Calculated properties

We ran DFT-PBEsol on La3ZnSn2 (P4/mmm) and found that its lowest optical-branch frequency at the BZ center (negative for an imaginary mode) is 51.01 cm⁻¹.
When PbZn3Se2Te2 (Amm2) is calculated with DFT-r2SCAN, the lowest optical-branch frequency at the BZ center (negative for an imaginary mode) is 33.77 cm⁻¹, the average electronic part of the relative permittivity is 8.877 and the mean long-wavelength refractive index is 2.979.